Computed values

According to r²SCAN, AlB2-type niobium diboride (P6/mmm, no. 191) has a strongest Raman line of 801 cm-1.
According to r2SCAN+rVV10, Se3 Sn2 Te1 (Pm, no. 6) (remark: without LO-TO splitting) has a highest zone-center phonon frequency of 234 cm-1.
According to HSE06 + spin-orbit coupling, electrons in CuN3 (I41/amd) has a highest power factor over relaxation time (with a coefficient of at least 100 microvolt per K, 300 K) of 4.5 ×10¹⁰ W/(m K² s).
According to r2SCAN+rVV10 and r2SCAN, MoSeS (P-3m1) has a strongest infrared line of 352 cm-1, a strongest infrared line's intensity of 43.6 km/mol, a total infrared intensity of 67.0 km/mol and a highest polar longitudinal frequency of 441 cm-1.